monoclinic NiC₂N₂Se₂ (No. 12) by r²SCAN+rVV10 -> orientationally averaged effective hole mass (harmonic average) 0.655 m_0, Γ-point frequency of the computational cell's topmost phonon branch 2186 1/cm, largest local magnetic moment (spin contribution) 1.445 μB